Simulation summary

formula, case, method, remark, result
C at the Ru(0001)/TiN(001) coincidence interface, "minimum-energy interstitial site, 1 solute atom/1.01 nm², supercell matching 16:11 surface cells, rotation θ = 4.3°, ε(TiN) = 3.1%, -0.2%", r2SCAN, "not checked against measurements; an idealized interface, with no sites tried inside the TiN", energy of the segregated solute minus that of the solute on an interstitial site in bulk Ru -0.91 eV
hydrogen at the coincidence-lattice interface between Ru(0001) and the N-terminated (0001) face of WC-type TaN, "1 solute per 1.01 nm², 16:13 surface unit cell match, twist angle 13.9°, TaN strain 2.2% and 2.2%", r2SCAN, "not checked against measurements; an idealized interface, with no sites tried inside the TaN", segregation energy from interstitial solution in bulk ruthenium to the energetically most favourable site (negative if bound) 0.03 eV